DFT results

formula  space group  case  theory  ΔE_sub [eV]
LiIO3  P3  Co incorporated on the Li sublattice, 1 in 6  PBEsol  4.1